First-principles data

| formula | symmetry | system | functional | remark | highest Γ-point phonon frequency [cm⁻¹] |
|---|---|---|---|---|---|
| orthorhombic Au2RbPS4 | #23 | constrained to the RbAu2PSe4 lattice | DFT (PBEsol) | without LO-TO splitting | 485 |
| orthorhombic Zn2MgTe3 | #36 | - | hybrid DFT (HSE06) | without LO-TO splitting | 249 |
| tetragonal SnInLa2 | #123 | - | hybrid DFT (HSE06) | without LO-TO splitting | 131 |
| tetragonal AlSn2MgSr | #119 | - | DFT (PBEsol) | without LO-TO splitting | 241 |
| Al4BNP4 | R3m | - | DFT (r2SCAN) | without LO-TO splitting | 721 |
| TiIn4N5 | I-4m2 | - | hybrid DFT (HSE06) | doubtful: a missing or small moment may come from starting with too little spin, or none; without LO-TO splitting | 599 |
| LiSbS2 | Pnma | - | HSE06+D3(BJ) | without LO-TO splitting | 482 |
| tetragonal NiFe5 | #123 | +1.5% axial strain in the [001] direction | DFT (r2SCAN) | not the ground state; without LO-TO splitting | 281 |
| cubic Al2NiMo | #225 | +2% isotropic strain within the (001) plane | hybrid DFT (HSE06) | without LO-TO splitting | 322 |
| monoclinic ordered TiPtS1.5Se2.5 | #6 | +1.5% axial strain in the [001] direction | rVV10 | without LO-TO splitting | 312 |
| tetragonal AgCd2Fe | #123 | - | DFT (r2SCAN) | doubtful: the differences between the cells may be largely numerical noise or rounding; without LO-TO splitting | 189 |
| Ru3P2 | P-3m1 | - | hybrid DFT (HSE06) | without LO-TO splitting | 425 |